Computed values

Within DFT-r2SCAN, CaCdZn₁₀ in P6/mmm (under uniaxial strain of +2.4% in the [112̄0] direction) (remark: doubtful) is found to have an energy relative to the unstrained cell of -0.570 meV/atom.